Calculated properties

Y$_{8}$Ni in P$\bar{6}$2m, neutral nickel interstitial ($\mathrm{Ni_{i}}$), 27-atom cell
functional: r2SCAN meta-GGA
largest displacement of a host atom: 0.772 Å

RuRh$_{2}$Al$_{3}$ in P4/mmm, neutral interstitial hydrogen atom ($\mathrm{H_{i}}$), 24-atom cell, from the pure elements
functional: r2SCAN meta-GGA
E$_{f}$: 0.53 eV